| Crystal | Symmetry | Case | Method | Remark | Result |
|---|---|---|---|---|---|
| N vacancy near the interface of pseudomorphic Al0.5Ga0.5N on GaN(0001) | - | d = 1.5 Å from interface 2 into Al0.5Ga0.5N, the N face (000-1) of GaN against Al0.5Ga0.5N, Al_2Ga_2 coordination | HISS | one site in one model; the same calculation in HSE06 missed its lab check | E_t − E_v (+3/+1), GaN 0.84 eV; E_t − E_v (+1/0), GaN 3.67 eV; E_t − E_v (0/-1), GaN 3.94 eV |
| Au | Fm-3m | substitutional Mg on the Au site at the 1/2⟨110⟩ 60° dislocation, Burgers vector b = 1/2⟨110⟩, ξ = ⟨110⟩, glide on (111), linear defect density of 1 per 8.7 Å | r²SCAN on PBEsol geometries | this method missed its lab check in other metals | dislocation binding energy E_b (E_b > 0 means attraction) 0.01 eV |
| a free-standing (010) film of 10 cation layers cut from β (C2/m) Ga2O3 | - | indexed on a 12.2 × 3.0 × 5.8 Å cell, with 2 × (3 O replaced by 2 N) on each face per 69 Å² cell | r²SCAN+rVV10 | not checked against measurements; it may have no barrier to the lower form; only metastable | ⟨d_M–O⟩ for μ_3-O at the lower-E_vac surface 1.93 Å; average Bader charge of 3-fold cation-coordinated oxygen at the lower-vacuum-level surface -1.27 e; ⟨d_M–O⟩ for μ_4-O at the lower-E_vac surface 2.03 Å; average Bader charge of 4-fold cation-coordinated oxygen at the lower-vacuum-level surface -1.33 e |
| cubic Sc2O3 | - | Rh_Sc, substitutional site 8a, coordination number 6 with O ligands, mean bond length at the site 2.12 Å | r2SCAN | - | d_min(Rh–O), q = +3 1.95 Å; distance of the Rh atom from the lattice site, charge +3 0.00 Å; d_min(Rh–O), q = +1 2.01 Å; distance of the Rh atom from the lattice site, charge +1 0.00 Å; d_min(Rh–O), q = -1 2.13 Å; distance of the Rh atom from the lattice site, charge -1 0.00 Å |
| bare Mo(110) slab | - | C atom (bonded to 3 H and C; one of 2 alike) of intact adsorbed Hf(MeCp)2Me(OMe), surface coverage 0.65 nm⁻² | r²SCAN ΔSCF on r²SCAN+rVV10 geometries | not checked against measurements; partly dissociated, with a bond stretched by over 18%; at best metastable, as a reacted form is lower | core-level C 1s binding-energy shift (relative to C bonded to 3 H and C in gaseous Hf(MeCp)2Me(OMe), after adding the adsorbate-free surface's work function) -0.74 eV; initial-state part of the C 1s shift (relative to C bonded to 3 H and C in gaseous Hf(MeCp)2Me(OMe), after adding the adsorbate-free surface's work function) 1.73 eV; final-state (screening) part of the C 1s shift (relative to C bonded to 3 H and C in gaseous Hf(MeCp)2Me(OMe), after adding the adsorbate-free surface's work function) -2.47 eV |
| FeAl | Pm-3m | fully relaxed (110)[001] shear deformation | r2SCAN | a lower, probably false magnetic state was set aside; run without spin, though a magnetic state lies lower at the highest stress; past the first instability in r2SCAN | minimum acoustic wave modulus ρv_min² (17.5% shear strain) 42.6 GPa; minimum acoustic wave modulus ρv_min² (21% shear strain) 22.0 GPa |
| the reaction CH3CH2OH* → CH3CH2O* + H* on Ru(0001) precovered with 2.9 CH2CHCH2 per nm² | - | 1.02 nm² cell | RPBE//rev-vdW-DF2 | not checked against measurements | energy change of the surface reaction, each species adsorbed on its own -0.38 eV |
| gaseous CHF2CF2 | - | name: 1,1,2,2-tetrafluoroethyl radical | binary-encounter-Bethe (BEB) theory on G0W0 levels//ωB97X-D3(BJ) | not checked against measurements | Maxwell-averaged electron ionisation rate coefficient ⟨σv⟩ at T_e = 2 eV 4e-17 m³/s; Maxwell-averaged electron ionisation rate coefficient ⟨σv⟩ at T_e = 3 eV 4.5e-16 m³/s; Maxwell-averaged electron ionisation rate coefficient ⟨σv⟩ at T_e = 5 eV 4.3e-15 m³/s; Maxwell-averaged electron ionisation rate coefficient ⟨σv⟩ at T_e = 10 eV 3.3e-14 m³/s |
| cyclo[CCCH2CH2CCH(O)CH2CH2]* → cyclo[CCCH2CH2CH(O)CCH2CH]* + H* on Ir(100) | - | - | harmonic transition-state theory on rev-vdW-DF2 | this method missed its lab check on barriers | log10 of the forward rate constant in s⁻¹ at 200 °C 7.4; log10 of the forward rate constant in s⁻¹ at 300 °C 8.5; log10 of the forward rate constant in s⁻¹ at 400 °C 9.2; base-10 logarithm of the per-site reverse rate constant in s⁻¹ at 300 °C and unit coverages 4.7 |
| AlN | - | Ru_Al, charge -2, spin 3/2, about C3v symmetry, nucleus: Al with 4 N at 1.81 to 1.92 Å, 3.1 Å from the atom with the most spin, mean of 6 alike | HSE06 | the isotropic part lacks core polarization | smallest-magnitude principal component of A(²⁷Al) 0.32 MHz; aluminum-27 A-tensor principal value ranked second by magnitude -1.25 MHz; largest-magnitude principal value of the ²⁷Al hyperfine tensor -1.62 MHz |
| Ge-doped InAlP2 (P-4m2, 1.4×10²¹ cm⁻³, 12.5% of Al sites substituted) | - | chemically ordered alloy, periodic neutral impurities, r2SCAN lattice of the undoped host, spin-orbit coupling neglected | r2SCAN | not checked against measurements | calculated center of gravity of the majority-spin in-gap impurity band relative to the valence-band maximum 1.57 eV; calculated offset from the valence band maximum to the bottom of the majority-spin in-gap dopant band 1.25 eV; calculated top of the spin-up (majority) in-gap impurity band, referenced to the valence band top 1.69 eV; electron occupancy of the in-gap impurity band in the majority-spin channel 95 %; Ge character of the majority-spin in-gap impurity band 28 %; percentage of the dopant-induced majority-spin band in the gap residing on the atoms next to germanium 43 % |
| short-circuited metal-ferroelectric-metal capacitor of P4mm PbTiO3(001) with RuO2-terminated SrRuO3(001) as the metal | - | 17 cation planes thick, ending in PbO, cubic perovskite SrRuO3 strained to fit the film, abrupt single-domain model, with Ca in place of all the outermost cations at its top interface, polarized away from the top interface, at the interface that the polarization points away from | r²SCAN+rVV10 | not checked against measurements | d(outermost film cations–first electrode plane) 2.30 Å; out-of-plane buckling of the electrode's atomic layer adjacent to the film 0.09 Å; electrode Bader charge (half nearest the interface) -0.35 e/nm²; Bader atomic charge averaged over the film's outermost O atoms -1.13 e; max. height of film O above the film's terminating cation layer 0.35 Å |
| Ni(CO)4 on Al/Ni-terminated NiAl(110) | - | - | detailed balance with unit sticking on rev-vdW-DF2 | this method missed its lab check on binding energies | log10 of the rate constant for desorption in s⁻¹ at 200 °C -0.6; log10 of the rate constant for desorption in s⁻¹ at 300 °C 2.5; log10 of the rate constant for desorption in s⁻¹ at 400 °C 4.6 |
| amorphous mixed oxide of indium, gallium and zinc in the atomic proportions 2:1:2 | - | O atom (bonded to 2 In and 1 Ga; 3.35 Å from the defect) at an O vacancy (charge 0; the missing O was bonded to 1 In and 3 Zn; nearest metals Zn at 1.5 Å, In at 1.9 Å, Zn at 2.3 Å, Zn at 2.5 Å and Zn at 3.7 Å) | HSE06 on r²SCAN geometries | such values missed their lab check; a learned potential made the glass | ¹⁷O quadrupole coupling C_Q (eQV_zz/h) 4.12 MHz |
| SiC | P63mc | wurtzite, uniaxial tension along [10-10], all other stress components relaxed | r2SCAN | - | strain energy at 1% tensile strain 1.6 meV atom⁻¹; strain energy at 2.5% tensile strain 10.0 meV atom⁻¹; strain energy at 5% tensile strain 38.8 meV atom⁻¹; strain energy at 7.5% tensile strain 84.5 meV atom⁻¹; strain energy at 10% tensile strain 144.8 meV atom⁻¹; strain energy at 12.5% tensile strain 217.1 meV atom⁻¹ |
| o-Hf0.5Zr0.5O2(100)/a-SiO2 heterostructure | - | Si atom (bonded to 4 O at 1.59 to 1.64 Å; 2.2 Å from the defect's centre; 1.5 Å into the amorphous SiO2 from the interface) at an O vacancy (charge +2; 0.6 Å into the amorphous SiO2 from the interface) in a stack | HSE06 | one small model of the interface; the alloy is an ordered stand-in; includes a wider rearrangement of the stack; atoms move off their sites | IAO partial charge on Si in the ground state 1.78 e |
| amorphous In-Ga-O with In:Ga = 1:1 | - | O atom (neighbours Ga at 1.87 Å (which has 4 O), Ga at 1.99 Å (5 O), In at 2.06 Å (4 O); 3.91 Å from the defect) at an O vacancy (charge 0; the missing O was bonded to 3 Ga; nearest metals Ga at 1.4 Å, Ga at 1.9 Å, Ga at 2.3 Å, In at 3.4 Å and Ga at 3.7 Å), spectral broadening 1 eV, measured ZnO peak used as the energy calibration standard | LAK with a full core hole on r²SCAN geometries | such values missed their lab check; a learned potential made the glass | O K-edge onset energy (σ = 0.25 Mb) 531.93 eV; centroid energy of the O K-edge absorption spectrum between 528 and 548 eV 538.91 eV; energy of the 1st of 5 peaks in the oxygen K-edge X-ray absorption spectrum 533.7 eV; position of the 2nd of 5 oxygen K-edge absorption peaks 536.2 eV; energy of the 3rd of 5 peaks in the O K-edge XAS spectrum 538.1 eV; location of the 4th of 5 maxima in the O K-edge absorption cross-section 540.5 eV |
| hydroxylated rutile SnO2(110) with surface densities of 4.7 terminal and 4.7 bridging OH per nm² | - | O atom (in C2F3O2; bonded to C; accepting an H bond from O) of the adsorbed product of the step OH* + CF3COOH → O2CCF3* + H2O, surface coverage 0.78 nm⁻² | r²SCAN on r²SCAN+rVV10 geometries | the product may have lower forms | Bader atomic charge q(O) in the electronic ground state -1.19 e; final-state Bader charge of O, including the core-hole charge -0.68 e; core-hole-induced increase in the adsorbate's Bader electron count (overestimates CT) 0.21 |
| isolated Mo adatom on Ag(111) under 3% biaxial tensile strain | - | - | RPBE | the same calculation in r2SCAN+rVV10 missed its lab check on metal adatoms | ΔE_ads from the free atom (negative = exothermic) -1.444 eV |
| diffusion of Mo in the plane of the coincidence interface of Ir(111) with Si-terminated 3C-SiC(111) | - | periodic interface cell with 4:3 surface cells, 30° between the lattices, SiC strain 1.9% × 1.9% | RPBE | the same calculation in r2SCAN missed its lab check; an idealized interface | segregation energy referenced to the solute's lowest-energy site in bulk Ir (negative values favor segregation) -0.05 eV |
| amorphous HfO2 with 6.7 OH per nm² | - | band of the antisymmetric Hf-O stretch of OH bonded to two Hf (mixed with the bend of OH bonded to two Hf; symmetric Hf-O stretch of OH bonded to two Hf; 2 modes per cell) at the reacting site after the step O-H* + O-HfCl3* → (O)2HfCl2* + HCl (earlier: HfCl4 binds at O-H and loses Cl as HCl), 1.2 nm² cell | PBEsol | not checked against measurements; one small patch, and a learned potential made the glass; the product may have lower forms; less sure, as it couples to atoms that were held | infrared intensity per cell for polarization perpendicular to the surface 12 km/mol |
| oxidative attack of HO2⁻ on the Si–Si bond of the Si(SiH3)(OH)2–SiH3 cluster model of Si in water | - | microsolvated with 1 extra H2O, 1 mol·L⁻¹ etchant, oxidation in several steps | PBE0-D3(BJ)/SMD//B3LYP-D4 | this method missed its lab check; the change with temperature is unreliable; rough, as its top isn't a saddle; with so few waters the barrier may be far off | log10 of the pseudo-first-order Eyring rate constant per bond in s⁻¹ at 80 °C and 1 mol/L etchant 8.2 |
| amorphous C96H54 (a-C:H, [H] = 36 at.%) | - | reaction C=C + HBr → C(Br)-CH of one molecule with one C=C bond, at one 1.34 Å bond picked as typical, with the attacked C bonded to 1 H and 2 C, and the double bond's other C to 3 C at angles of 114° and 123° to the bond, in the product | r²SCAN+rVV10 | the glass is a bond-switching model | attacked-C Bader charge -0.03 e; Bader charge on the other C of the double bond 0.08 e; AIM charge on the bromine atom from the reactant molecule -0.15 e; Bader charge of the transferred hydrogen 0.00 e |
| α-AlF3(01-12) at its sixfold site | - | reaction Al(Me2amd)* + 2 F* → Al vacancy + AlF2(Me2amd)(g) (Me2amd = N,N'-dimethylacetamidinate) at a top Al atom (originally bonded to 6 F), 1.92 nm² cell | RPBE//r²SCAN+rVV10 | not checked against measurements | desorption energy (E_des) of the etch product 2.84 eV |